DFT results

| crystal | system | method | result |
|---|---|---|---|
| isolated neutral Ni–Cu atom pair | most stable electronic state found, plus sign indicates excess positive charge on the Cu side | scalar-relativistic r2SCAN | dipole moment (1.2 Å apart) -0.62 D; dipole moment (1.3 Å apart) -0.77 D; dipole moment (1.4 Å apart) -0.72 D; dipole moment (1.5 Å apart) -0.63 D; dipole moment (1.6 Å apart) -0.56 D; dipole moment (1.8 Å apart) -0.50 D |
| gaseous InCp | - | ωB97X-D3(BJ) | dipole moment 0.81 D |
| gaseous AlHBr | name: bromohydridoaluminium | ωB97M-V without VV10//ωB97X-D3(BJ) | dipole moment 1.65 D |
| gaseous Ti(OC6H5)(N(CH3)2)3 | - | ωB97X-D3(BJ) | dipole moment 2.13 D |